Na3SnIrO5 (C2/m); r2SCAN meta-GGA; formation energy -1.6 eV per atom
Ba2SmMoO6 (C2/m); r²SCAN+U; formation energy -3.0 eV per atom
Pb2ZnF6 (I4/mmm); HSE06 hybrid DFT; formation energy -2.4 eV per atom
CdBe3S4 (P-43m); HSEsol; formation energy -1.0 eV per atom
RaMgPt2 (I4/mcm); r2SCAN meta-GGA; formation energy -0.4 eV per atom
ZrB12 (Fm-3m); r2SCAN meta-GGA; formation energy -0.2 eV per atom
Cs3Ca3H2Cl7 (P4/mmm); r²SCAN+rVV10; formation energy -2.2 eV per atom
BaRh2Sb2 (I4/mmm); r2SCAN meta-GGA; formation energy -0.8 eV per atom